{"formula": "GaInSSe", "sg": "#8", "case": "atomically thin sheet, 1 layer", "xc": "r2SCAN+D3(BJ)", "cleavage energy [J/m^2]": 0.34}
{"formula": "MoWTe4", "sg": "#35", "case": "atomically thin sheet, 3 layers", "xc": "rVV10", "cleavage energy [J/m^2]": 0.44}
{"formula": "MoWS3Se", "sg": "#10", "case": "atomically thin sheet, 2 layers", "xc": "rVV10", "cleavage energy [J/m^2]": 0.48}
{"formula": "InSbO3", "sg": "#148", "case": "atomically thin sheet, 1 layer", "xc": "rev-vdW-DF2", "cleavage energy [J/m^2]": 0.21}
{"formula": "CrLiBr4", "sg": "#10", "case": "atomically thin sheet, 1 layer", "xc": "r2SCAN+rVV10", "cleavage energy [J/m^2]": 0.23}
{"formula": "AuPS2", "sg": "Pm", "case": "sheet, 3 layers", "xc": "rev-vdW-DF2", "cleavage energy [J/m^2]": 0.36}
{"formula": "Hf2Zr2S5Te3", "sg": "Pm", "case": "sheet, 2 layers", "xc": "r2SCAN+D3(BJ)-ATM", "cleavage energy [J/m^2]": 0.26}
{"formula": "CrI3", "sg": "R-3", "case": "sheet, 2 layers", "xc": "r2SCAN+rVV10", "cleavage energy [J/m^2]": 0.24}